{"formula": "SnIn", "sg": "#187", "case": "(11-20) slab, thickness t = 4.9 Å", "xc": "optPBE-vdW", "remark": "doubtful: it includes the strain energy of another functional's geometry", "surface energy σ [J/m^2]": 0.39}
{"formula": "Zn5Pt6Mn", "sg": "#65", "case": "(010) slab, thickness t = 6.0 Å", "xc": "MACE-MPA-0 (machine-learned potential)", "remark": "not the ground state", "surface energy σ [J/m^2]": 1.40}
{"formula": "MnFe2Ge", "sg": "F-43m", "case": "(110) surface, 7.9 Å film", "xc": "HSE", "remark": "doubtful: it includes the strain energy of another functional's geometry", "surface energy σ [J/m^2]": 1.09}
{"formula": "Zr3C", "sg": "R-3m", "case": "(11-20) surface, 4.9 Å film", "xc": "r²SCAN", "surface energy σ [J/m^2]": 2.13}